Computed values

amorphous InGaZnO4 quenched at 270 K/ps, Zn atom (bonded to 4 O; 3.84 Å from the defect) at interstitial H (charge -1; as H on metal; nearest metals Zn at 1.7 Å, In at 2.0 Å, Zn at 2.1 Å, Ga at 2.7 Å and Ga at 3.4 Å) by DFT (r2SCAN) (remark: such values missed their lab check; a learned potential made the glass; usually not the lowest form at this charge) -> ⁶⁷Zn NMR quadrupolar coupling parameter C_Q 26.2 MHz, quadrupolar asymmetry 0.80
amorphous multicomponent oxide with In, Ga and Zn cations in a mole ratio of 3:2:1, Zn atom (bonded to 5 O; 2.83 Å from the defect) at interstitial H (charge -1; as H on metal; nearest metals In at 1.7 Å, Zn at 2.8 Å, In at 3.1 Å, Ga at 3.2 Å and Ga at 3.2 Å) by LAK on r2SCAN geometries (remark: such values missed their lab check; a learned potential made the glass; usually not the lowest form at this charge) -> ⁶⁷Zn NMR quadrupolar coupling parameter C_Q 19.1 MHz
amorphous multicomponent oxide with In, Ga and Zn cations in a mole ratio of 1:3:6, Zn atom (bonded to 4 O; 3.69 Å from the defect) at an O vacancy holding one H (charge -1; as H on metal; the missing O was bonded to 1 In, 2 Ga and 1 Zn; nearest metals Ga at 1.7 Å, Ga at 1.7 Å, Zn at 1.9 Å, In at 2.6 Å and Ga at 3.2 Å) by LAK on r2SCAN geometries (remark: such values missed their lab check; a learned potential made the glass; metals trap two of the electrons, and in HSE06 such forms are almost never as stable as charge +1) -> ⁶⁷Zn NMR quadrupolar coupling parameter C_Q 20.5 MHz
amorphous In-Ga-Zn oxide (In:Ga:Zn = 2:1:1), Zn atom (bonded to 4 O; 3.60 Å from the defect) at an O vacancy (charge +2; the missing O was bonded to 1 In and 2 Ga; nearest metals In at 2.0 Å, Ga at 2.6 Å, Ga at 2.7 Å, Zn at 3.1 Å and Zn at 3.3 Å) by HSE06 on r2SCAN geometries (remark: such values missed their lab check; a learned potential made the glass; the sign means little, as η is near 1) -> ⁶⁷Zn NMR quadrupolar coupling parameter C_Q 21.7 MHz